Computed values

Compound  Space group  Theory  Energy of mixing from RbZn2BO3Cl2 and RbCd2BO3Cl2 in the R32 structure [meV/atom]
B1 Cd1 Cl2 O3 Rb1 Zn1  R3  DFT-LDA  -1.753